Simulation summary

| crystal | system | functional | remark | initial-state gallium 1s core-electron binding energy minus its mean value in the film without defects [eV] | change in the atom's initial-state Ga 1s binding energy on introducing the defect [eV] |
|---|---|---|---|---|---|
| amorphous Ga-Zn-O with Ga:Zn = 5:1 | Ga atom (bonded to 5 O; 3.96 Å from the defect) at an O vacancy holding two H (charge +2; as one H on metal and a hydroxyl; the missing O was bonded to 2 Ga and 1 Zn; nearest metals Ga at 1.8 Å, Ga at 2.1 Å, Zn at 2.5 Å, Ga at 2.9 Å and Ga at 3.1 Å) | r2SCAN meta-GGA | not checked against measurements; a learned potential made the glass; without the cell's charged background, about 0.2 eV higher per unit of positive charge; with the core hole its sign may differ | 0.10 | 0.00 |